rev-vdW-DF2 predicts that the band of the O-H stretch of weakly hydrogen-bonded OH bonded to Si (one mode per cell) at the reacting site before the step O-SiMe3* + ZrCp(NMe2)3 → O-Zr(C5H5)(NMe2)2* + SiMe3(NMe2) (earlier: SiMe3(NMe2) binds at O-H and loses NMe2 as HNMe2) on α-cristobalite SiO2(101) with 4.9 single silanols per nm² (1.6 nm² cell) (remark: not checked against measurements) has an infrared intensity (per cell, field normal to the surface) of 16 km/mol. PBEsol on HSE06 geometries predicts that W on Hf's site next to a vacancy of Hf in monoclinic HfO2 (P21/c) (charge -3, spin 1/2, about C1 symmetry, nucleus: O with 1 W at 1.85 Å and 1 Hf at 2.01 Å, 1.85 Å from the atom with the most spin) (remark: the sign means little, as η is near 1) has a quadrupole coupling eQVzz/h of ¹⁷O of 2.27 MHz.